Simulation summary

With PBE, we obtain for Sn2KAsBr2 (P-6m2, hexagonal) an elastic modulus C44 of 15.25 GPa, a ν_VRH of 0.307, a longitudinal wave velocity of the polycrystalline aggregate of 3.150 km/s, a vt (polycrystal) of 1.661 km/s and a θD from elastic constants of 173.8 K. Calculations on Cu2SrN2 (P2/m, monoclinic) (-1.5% biaxial strain in the (010) plane) with SevenNet-0 (machine-learned potential) yield a mean atomic volume of 14.0 Å³/atom. Calculations on Al4Ga2N3Sb3 (P3m1, trigonal) with r2SCAN+rVV10 yield a lattice parameter a of 3.122 Å, a lattice constant c of 24.91 Å, a ρ_calc of 5.171 g/cm^3, a mean nearest-neighbour distance of 2.207 Å, a shortest center-to-vertex distance in the N coordination polyhedron of 1.872 Å and a longest N–X distance (X = first-shell neighbor) of 2.082 Å. Calculations on PtAgMg2 (Fm-3m, cubic) (at 8 GPa) with PET-OMAD-S (machine-learned potential) (remark: without LO-TO splitting) yield a maximum zone-center phonon frequency (no LO-TO splitting) of 319 cm⁻¹.